1. free-standing (100) slab of polar orthorhombic (Pca21) HfO$_2$ with 6 cation layers, c as the polar axis, uptake of 2 HF per surface in a 25 Å² cell: r2SCAN+rVV10 (remark: not checked against measurements) surface excess stress parallel to the cell edge of length 5.01 Å (positive values indicate tension) 0.06 N/m, tension-positive surface stress at right angles to the cell's 5.01 Å side -1.93 N/m, magnitude of the surface shear stress along the 5.01 Å cell edge 0.50 N/m